Computed values

Within MS-PBEl, rhombohedral Ti4BiSb3 (R3, rhombohedral) is found to have a DOS within ~0.4 eV of EF of 0.595 states/eV per atom.
Within r²SCAN, a neutral Pt-on-Te antisite defect (site 1 of 2) in triclinic ordered PtS0.25Se1.25Te0.5 (P1, triclinic) (24-atom cell, from the pure elements) (remark: doubtful: it includes the strain energy of another functional's geometry) is found to have an energy of formation of 1.1 eV.
Within HSE, the neutral Ti self-interstitial in monoclinic Lu2TiO5 (P2_1/m, monoclinic) (32-atom cell) (remark: doubtful: the run may have ended in a false, metastable or unconverged electronic or spin state) is found to have a net magnetic moment of the simulation cell (spin only) of 2 Bohr magnetons and a largest local spin magnetic moment μ_spin of 0.556 Bohr magnetons.
As at the Se position in monoclinic ordered GeS1.5Se0.5 (Cm, monoclinic) (1 in 6) was studied in PBEsol+D3(BJ) (remark: doubtful: it includes the strain energy of another functional's geometry), where its substitutional energy equals 1.4 eV.
Within HSE, Al at the Sn position (site 2 of 3) in tetragonal Ir5Sn7 (I4mm, tetragonal) (1 in 21) (remark: doubtful: it includes the strain energy of another functional's geometry) is found to have a substitutional energy of -0.5 eV.
Ru substituting for Fe (site 3 of 5) in Fe5Co3Pt8 (Pm) (1 in 10) was studied in optB88-vdW, where its DOS within ~0.4 eV of EF equals 0.955 states/eV per atom, its spin polarization near the Fermi level equals -40.93 %, its net magnetic moment of the simulation cell (spin only) equals 43.52 Bohr magnetons and its largest local spin magnetic moment μ_spin equals 3.053 Bohr magnetons.
A (10-10) slab of trigonal PdAuIn2 (P-3m1, trigonal) (14.5 Å film) was studied in BLYP, where its WF equals 3.5 eV.
trigonal Ag5Pb2O6 (P-31m, trigonal) was studied in LDA, where its DOS within ~0.4 eV of EF equals 0.115 states/eV per atom.
A sheet of Mo2S2SeTe (C2/m) (1 layer) was studied in TASK, where its directional harmonic mean hole mass ⟨1/mh*⟩⁻¹ equals 0.624 m_e.
Within HSE06+D3, a 2D slab of trigonal ordered In0.5Ga0.5S0.5Te0.5 (P-3m1, trigonal) (3 layers) is found to have a calculated electronic band gap of 0.6 eV.
The (100) surface of TiPdAu2 (Pmmn) (4.7 Å film) was studied in EAM (force field), where its surface energy equals 1.1 J/m2.
A neutral Al vacancy (next to 6 Al, 4 Co, 2 Ni and 2 Ru) in Ru2Co3NiAl6 (Pmmm) (24-atom cell) was studied in GGA-PBEsol, where its DOS within ~0.4 eV of EF equals 0.643 states/eV per atom.